First-principles data

strontium nitride hydride [R-3m], -1.2% [11-20] uniaxial strain | PBE+D4 | energy relative to the unstrained cell: 0.900 meV/atom | uniaxial stress, positive in tension: -1.184 GPa
ordered In0.5Al0.5P [P-4m2], (100) biaxial strain, ε = +2.4% | GFN1-xTB (tight binding) | energy relative to the unstrained cell: 10.30 meV/atom | mean in-plane stress, positive in tension: 2.865 GPa
GaAl2NP2 [P3m1], -2.25% biaxial strain in the (0001) plane, other dimensions held | GGA-PBEsol | energy relative to the unstrained cell: 13.42 meV/atom | mean in-plane stress, positive in tension: -5.862 GPa
L12 PdCu3 [Pm-3m], (001) biaxial strain, ε = +0.8% | CHGNet 0.3.0 (machine-learned potential) | energy relative to the unstrained cell: 0.386 meV/atom | mean in-plane stress, positive in tension: 0.561 GPa
3C-silicon carbide [F-43m], +4.5% [111] uniaxial strain | vdW-DF-cx | energy relative to the unstrained cell: 32.84 meV/atom | uniaxial stress, positive in tension: 21.36 GPa
ordered Si0.5Ge0.25Sn0.25 [P-4m2], (001) biaxial strain, ε = +2% | r2SCAN meta-GGA | energy relative to the unstrained cell: 7.495 meV/atom | mean in-plane stress, positive in tension: 2.473 GPa
α-NbPd3, +1.2% [001]/[110] shear strain | PET-OMAD-S (machine-learned potential) | energy relative to the unstrained cell: 0.777 meV/atom | shear stress: 1.379 GPa
B2NAs [P-4m2], (100) biaxial strain, ε = +2% | GFN1-xTB (tight binding) | energy relative to the unstrained cell: 12.25 meV/atom | mean in-plane stress, positive in tension: 9.846 GPa